| formula | case | theory | remark | segregation energy from its most stable site in bulk Rh (negative if bound) [eV] |
|---|---|---|---|---|
| Pt diffusion along the Σ5(210)[001] STGB in fcc Rh | - | DFT-r2SCAN | this method missed its lab check | -0.29 |
| Ru diffusion along the Rh(111)/Al-terminated α-Al2O3(0001) coincidence interface | commensurate 3:1 interface supercell, rotated 30°, Al2O3 strained -2.2%/-2.2% | DFT-r2SCAN | this method missed its lab check; an idealized interface; not relaxed in its magnetic state; the cell's two interfaces act on each other across the thin layer | -0.10 |